{"compound": "orthorhombic RbAu2PSe4", "space_group": "I222", "system": "biaxial ε∥ = +2.25%, (001) plane", "method": "rev-vdW-DF2", "mean electron mass [m_e]": 0.35}
{"compound": "orthorhombic CoSeS", "space_group": "Pmn21", "system": "spin-unpolarized", "method": "DFT-PBEsol", "density of states within about 0.4 eV of the Fermi level [states/eV per atom]": 0.743, "energy relative to the ferromagnetic start [meV per Co atom]": 0.70}
{"compound": "orthorhombic Pd5Au", "space_group": "Cmmm", "method": "EAM (force field)", "bulk modulus [GPa]": 185}
{"compound": "orthorhombic Sc2Ti6AsP3", "space_group": "Amm2", "method": "PBEsol+DMFT", "largest lasting moment of a d shell in the paramagnet [μB]": 0.232, "largest instantaneous moment of a d shell [μB]": 1.653, "mass enhancement of the quasiparticles": 1.226}
{"compound": "rhombohedral CsIF6", "space_group": "R-3m", "method": "TASK", "remark": "doubtful", "mean electron mass [m_e]": 4.07}
{"compound": "Pd5Ni4", "space_group": "Immm", "method": "DFT (r2SCAN)", "density of states within about 0.2 eV of the Fermi level [states/eV per atom]": 0.921, "spin polarisation near the Fermi level [%]": -70.23, "largest spin moment on one atom [μB]": 1.010}
{"compound": "tetragonal Al2GaP2As", "space_group": "I4mm", "method": "DFT-PBEsol", "density of states within about 0.2 eV of the Fermi level [states/eV per atom]": 0.433}
{"compound": "tetragonal Au5Cu3", "space_group": "P4/mmm", "method": "DFT-PBEsol", "density of states within about 0.2 eV of the Fermi level [states/eV per atom]": 0.278, "shear modulus (Hill average) [GPa]": 35.97, "Young's modulus (Hill average) [GPa]": 100.9, "elastic constant C11 [GPa]": 223.5, "elastic constant C12 [GPa]": 141.8, "elastic constant C13 [GPa]": 160.1}